With PBE0-D3(BJ)//ωB97X-D3(BJ), we obtain for the reactant complex of the gas-phase oxidative addition Mo(CH2CHCHCH2)2 + SiH2Cl2 → Mo(CH2CHCHCH2)2(SiH2Cl)Cl (triplet) (remark: not checked against measurements) an enthalpy at 298 K relative to the separated reactants of -25.9 kJ/mol.

Calculations on an intermediate of the gas-phase ligand exchange Ru(acac)2(CO)2 + AlH3 → RuH(acac)(CO)2 + AlH2(acac) (singlet, with both the old and the new bonds; acac: acetylacetonate) with r2SCAN-D4//ωB97X-D3(BJ) (remark: not checked against measurements) yield an enthalpy at 298 K relative to the separated reactants of -165.8 kJ/mol.

Calculations on the gas-phase adduct of Ru(CO)₄ with HF preceding oxidative addition to form RuHF(CO)₄ (spin singlet) with PBE0-D3(BJ)//ωB97X-D3(BJ) (remark: not checked against measurements) yield an enthalpy at 298 K relative to the separated reactants of -23.9 kJ/mol.

With r2SCAN-D4//ωB97X-D3(BJ), we obtain for the prereaction complex for the ligand exchange BH₂Br(g) + AlH₃(g) → BH₃(g) + AlH₂Br(g) (spin singlet) (remark: not checked against measurements) an enthalpy at 298 K relative to the separated reactants of -138.1 kJ/mol.

Calculations on the reactant complex of the gas-phase ligand exchange Ru(CH2CHCH2)2(cod) + AlCl3 → Ru(CH2CHCH2)(cod)Cl + Al(CH2CHCH2)Cl2 (singlet; cod: 1,5-cyclooctadiene) with PBE0-D3(BJ)//ωB97X-D3(BJ) (remark: not checked against measurements) yield an enthalpy at 298 K relative to the separated reactants of -73.0 kJ/mol.

With PW6B95-D3(BJ)//ωB97X-D3(BJ), we obtain for the product complex of the gas-phase ligand exchange Ni(CH2CHCH2)Cp + GeH4 → NiHCp + GeH3CH2CHCH2 (singlet) (remark: not checked against measurements) an enthalpy at 298 K relative to the separated reactants of 8.6 kJ/mol.

Calculations on the reactant complex of the gas-phase protolysis Ir(Me-amd)(CO)2 + HI → IrI(CO)2 + HMe-amd (singlet; HMe-amd: N,N'-dimethylacetamidine, Me-amd: N,N'-dimethylacetamidinate) with PBE0-D3(BJ)//ωB97X-D3(BJ) (remark: not checked against measurements) yield an enthalpy at 298 K relative to the separated reactants of -54.6 kJ/mol.

With PW6B95-D3(BJ)//ωB97X-D3(BJ), we obtain for the SnH₂(CH₃)₂···AlH₂(CH₃) product complex formed by gas-phase ligand exchange between SnH(CH₃)₃ and AlH₃ (spin singlet) (remark: not checked against measurements) an enthalpy at 298 K relative to the separated reactants of -63.6 kJ/mol.

With r2SCAN-D4//ωB97X-D3(BJ), we obtain for the reactant complex of the gas-phase ligand exchange Ru(CH3)Cp(CO)2 + AlCl3 → Ru(CH3)Cl(CO)2 + AlCpCl2 (singlet) (remark: not checked against measurements) an enthalpy at 298 K relative to the separated reactants of -74.7 kJ/mol.

With r2SCAN-D4//ωB97X-D3(BJ), we obtain for a gas-phase ligand-exchange intermediate (reactants InCl₃ + BBr₃, products InBrCl₂ + BBr₂Cl) (in the singlet state, with the new bonds and those yet to be cleaved) (remark: not checked against measurements) an enthalpy at 298 K relative to the separated reactants of -34.0 kJ/mol.

Calculations on the product complex of the gas-phase ligand exchange Ir(acac)(cod) + TiCl4 → Ir(cod)Cl + Ti(acac)Cl3 (singlet; acac: acetylacetonate, cod: 1,5-cyclooctadiene) with PBE0-D3(BJ)//ωB97X-D3(BJ) (remark: not checked against measurements) yield an enthalpy at 298 K relative to the separated reactants of -114.0 kJ/mol.

Calculations on the reactant complex of the gas-phase ligand exchange MoO2I2 + Al(N(CH3)2)3 → MoO2(N(CH3)2)I + Al(N(CH3)2)2I (spin singlet) with ωB97M-V//ωB97X-D3(BJ) (remark: not checked against measurements) yield an enthalpy at 298 K relative to the separated reactants of -119.5 kJ/mol.

Calculations on the reactant complex of the gas-phase ligand exchange Ta(N(CH3)2)5 + AlH(CH3)2 → TaH(N(CH3)2)4 + Al(N(CH3)2)(CH3)2 (spin singlet) with PW6B95-D3(BJ)//ωB97X-D3(BJ) (remark: not checked against measurements) yield an enthalpy at 298 K relative to the separated reactants of -97.8 kJ/mol.

With PBE0-D3(BJ)//ωB97X-D3(BJ), we obtain for the prereaction complex for the ligand exchange HfF₄(g) + SiCl(CH₃)₃(g) → HfClF₃(g) + SiF(CH₃)₃(g) (spin singlet) (remark: not checked against measurements) an enthalpy at 298 K relative to the separated reactants of -39.0 kJ/mol.

Calculations on an intermediate of the gas-phase ligand exchange ScBr3 + In(CH3)3 → Sc(CH3)Br2 + In(CH3)2Br (singlet, with both the old and the new bonds) with PW6B95-D3(BJ)//ωB97X-D3(BJ) (remark: not checked against measurements) yield an enthalpy at 298 K relative to the separated reactants of -133.2 kJ/mol.

With ωB97M-V//ωB97X-D3(BJ), we obtain for the reactant complex of the gas-phase oxidative addition RhCl(CO)2 + Cl2 → RhCl3(CO)2 (singlet) (remark: not checked against measurements) an enthalpy at 298 K relative to the separated reactants of -61.5 kJ/mol.